First-principles data

## elementary step SiI3* + * → SiI2* + I* on Mo(110)
harmonic transition-state theory on r²SCAN+rVV10//rev-vdW-DF2 results
remark: the same calculation in rev-vdW-DF2 missed its lab check on barriers; a reactant or product has no intact minimum; further bonds break past the saddle
log10 of the forward rate constant in s⁻¹ (200 °C): 12.0
log10 of the forward rate constant in s⁻¹ (300 °C): 12.1
log10 of the forward rate constant in s⁻¹ (400 °C): 12.1

## elementary step CH2CH* + * → C2H2* + H* on Ir(211)
harmonic transition-state theory on RPBE//rev-vdW-DF2 results
log10 of the forward rate constant in s⁻¹ (200 °C): 5.1
log10 of the forward rate constant in s⁻¹ (300 °C): 6.4
log10 of the forward rate constant in s⁻¹ (400 °C): 7.4
log10 of the backward rate constant in s⁻¹ (300 °C, per site at unit coverages): 5.2

## the reaction Nb(N(CH3)2)3* → Nb(N(CH3)2)2* + N(CH3)2* on Si-terminated NbSi2(10-12)
harmonic transition-state theory on RPBE//rev-vdW-DF2 results
remark: the surface itself rearranges; the barrier may be too low, as DFT didn't follow the whole path
log10 of the forward rate constant in s⁻¹ (200 °C): 1.4
log10 of the forward rate constant in s⁻¹ (300 °C): 3.4
log10 of the forward rate constant in s⁻¹ (400 °C): 4.8
log10 of the backward rate constant in s⁻¹ (300 °C, per site at unit coverages): 1.3

## reaction Ti(N(CH3)2)2(NH)* → Ti(HN(CH3)2)(N(CH3)2)N* on N/Ti-terminated TiN(100)
harmonic transition-state theory on RPBE//rev-vdW-DF2 results
log10 of the forward rate constant in s⁻¹ (200 °C): -1.9
log10 of the forward rate constant in s⁻¹ (300 °C): 0.7
log10 of the forward rate constant in s⁻¹ (400 °C): 2.6
log10 of the backward rate constant in s⁻¹ (300 °C): 7.5

## reaction Ru(C2H5)Cp(CO)2* + H* → Ru(C2H5)(CO)2* + CpH* on Ru(0001) precovered with 7.5 H per nm², 1.59 nm² cell
harmonic transition-state theory on optB88-vdW//rev-vdW-DF2 results
remark: the same calculation in rev-vdW-DF2 missed its lab check on clean surfaces' barriers; a lower path, on which other bonds change too, may exist; DFT didn't follow the whole path; may be too fast, as any rise to the separated fragments isn't counted
log10 of the forward rate constant in s⁻¹ (200 °C, per site at unit coverages): -2.4
log10 of the forward rate constant in s⁻¹ (300 °C, per site at unit coverages): 0.5
log10 of the forward rate constant in s⁻¹ (400 °C, per site at unit coverages): 2.5

## reaction Rh(EtCp)* + O* → Rh(cyclo[C(CHCH3)CHCHCHCH])* + OH* on Rh(211)
harmonic transition-state theory on RPBE//rev-vdW-DF2 results
log10 of the forward rate constant in s⁻¹ (200 °C, per site at unit coverages): 3.7
log10 of the forward rate constant in s⁻¹ (300 °C, per site at unit coverages): 5.4
log10 of the forward rate constant in s⁻¹ (400 °C, per site at unit coverages): 6.6
log10 of the backward rate constant in s⁻¹ (300 °C, per site at unit coverages): 3.1

## decomposition of chemisorbed or physisorbed AlH3Cl to surface-bound AlH2Cl and H on Al/Ir-terminated IrAl(110)
harmonic transition-state theory on optB88-vdW//rev-vdW-DF2 results
remark: the same calculation in rev-vdW-DF2 missed its lab check on barriers; a bond is so stretched that an adsorbate may be little more than its pieces; the barrier may be too low, as DFT didn't follow the whole path
log10 of the forward rate constant in s⁻¹ (200 °C): 10.9
log10 of the forward rate constant in s⁻¹ (300 °C): 11.3
log10 of the forward rate constant in s⁻¹ (400 °C): 11.6
log10 of the backward rate constant in s⁻¹ (300 °C, per site at unit coverages): 5.8

## the reaction SiBr2Cl2* → SiBrCl2* + Br* on Si-terminated hexagonal MoSi2(10-11)
harmonic transition-state theory on rev-vdW-DF2 results
remark: this method missed its lab check on barriers; the surface itself rearranges
log10 of the forward rate constant in s⁻¹ (200 °C): 6.5
log10 of the forward rate constant in s⁻¹ (300 °C): 7.6
log10 of the forward rate constant in s⁻¹ (400 °C): 8.3
log10 of the backward rate constant in s⁻¹ (300 °C, per site at unit coverages): -0.7
log10 of the reaction probability per collision from the gas (300 °C): -5.4

## ligand-elimination step CuI* + H* → Cu* + HI* on Cu(111)
harmonic transition-state theory on r²SCAN+rVV10//rev-vdW-DF2 results
remark: the same calculation in rev-vdW-DF2 missed its lab check on barriers; probably too high; no saddle, and the path may rise further
log10 of the forward rate constant in s⁻¹ (200 °C, per site at unit coverages): -6.7
log10 of the forward rate constant in s⁻¹ (300 °C, per site at unit coverages): -2.8
log10 of the forward rate constant in s⁻¹ (400 °C, per site at unit coverages): -0.1

## surface reaction Ni(CH3N(CH2)CH2CH2N(CH3)CH3)Cl2(ads) → NiCl2(ads) + CH3N(CH2)CH2CH2N(CH3)CH3(ads) on NiSi(111), Ni/Si-terminated
harmonic transition-state theory on RPBE//rev-vdW-DF2 results
remark: the barrier may be far too high, as the path may not begin at the reactant's lowest pose; no saddle, as the path falls straight to the products
log10 of the forward rate constant in s⁻¹ (200 °C): 8.9
log10 of the forward rate constant in s⁻¹ (300 °C): 9.5
log10 of the forward rate constant in s⁻¹ (400 °C): 9.9
log10 of the backward rate constant in s⁻¹ (300 °C, per site at unit coverages): 9.3

## the reaction cyclo[CCCHCHCH]* → CHCHCHCC* on Ni-terminated δ-Ni2Si(100) (axes b < a < c)
harmonic transition-state theory on r²SCAN+rVV10//rev-vdW-DF2 results
remark: the same calculation in rev-vdW-DF2 missed its lab check on barriers
log10 of the forward rate constant in s⁻¹ (200 °C): -0.5
log10 of the forward rate constant in s⁻¹ (300 °C): 1.9
log10 of the forward rate constant in s⁻¹ (400 °C): 3.6
log10 of the backward rate constant in s⁻¹ (300 °C): 7.3

## SiI2N(CH3)2* dissociation to N(CH3)2* + SiI2* on Mo3Si(110)-Si
harmonic transition-state theory on RPBE//rev-vdW-DF2 results
log10 of the forward rate constant in s⁻¹ (200 °C): 2.6
log10 of the forward rate constant in s⁻¹ (300 °C): 4.2
log10 of the forward rate constant in s⁻¹ (400 °C): 5.3
log10 of the backward rate constant in s⁻¹ (300 °C, per site at unit coverages): 9.3